Compound & Space group & Case & Method & Remark & Result & lab value \\
\hline
AlScN₂ (112̄0) surface & R3̄m & 4.6 Å film & GGA-PBE & - & mean nearest-neighbor separation 2.024 angstrom; distance between the top and bottom atomic planes of the slab 3.135 angstrom; shortest interatomic distance d_min 1.938 angstrom & - \\
Sn₂SSe & Amm2 & 2D slab, 1 layer & HSE06@PBE & doubtful & ionization energy 4.5 eV & - \\
MoTaSe₃Te & P3m1 & Sb_Te defect, 1 in 4 & rSCAN & - & average DOS within approximately ±0.4 eV of the Fermi level 0.353 states/eV per atom & - \\
Zn₃Mg₃S₅Se & P3m1 & Ga_Zn defect (site 1 of 3), 1 in 12 & PBE+rVV10L & doubtful: it includes the strain energy of another functional's geometry & substitutional energy 1.3 eV & - \\
TiZrPb₂O₆ (0 1 0) surface & Amm2 & 16.1 Å film & GGA-PBE & - & mean nearest-neighbor separation 2.031 angstrom; distance between the top and bottom atomic planes of the slab 15.59 angstrom; shortest interatomic distance d_min 1.739 angstrom & - \\
trigonal Te (0001) surface & P3₁21 & 6.0 Å film & HSE & - & theoretical bandgap 0.9 eV & bulk Te (P3121): band gap = 0.33 eV (298 K) \\
Ti2FeCo & P4/mmm & - & r²SCAN & - & magnetic moment per atom 0.2 Bohr magnetons per atom & - \\
PbTi₃ (0001) surface & P6₃/mmc & 4.7 Å film & GGA-PBEsol & - & specific surface energy 1.5 J/m^2 & - \\
Nb₂AsP (1 0 0) surface & Imm2 & 10.2 Å film & WC & - & electron work function 4.3 eV & - \\
Al₅Cu₃Ni₂ (1 1 0) surface & P4/mmm & 6.2 Å film & SevenNet-0 (machine-learned potential) & - & specific surface energy 1.0 J/m^2 & - \\
Ag₂O & P4₂/nnm & Pt_Ag defect, under -0.8% of biaxial strain in the (001) plane, 1 in 16 & GGA-PBEsol & doubtful & net μ_spin per cell 0.416 Bohr magnetons; largest local magnetic moment (spin contribution) 0.207 Bohr magnetons & - \\
GeSi₅ (0 1 0) surface & Imm2 & 11.6 Å film, hydrogen-capped & GGA-PBEsol & - & ionization energy 4.5 eV & - \\